Calculated properties

We ran r2SCAN on P solute at a symmetric Σ11 (113)/[11̄0] tilt boundary in BCC Mo (dopant on Mo site, 3.04 dopant atoms/nm²) and found that its nearest-neighbour P–Mo spacing (minimum) is 2.42 Å, its net atomic charge of the P solute from Bader analysis is -1.16 e and its Δδn (normal expansion, relative to clean GB) is -0.23 Å.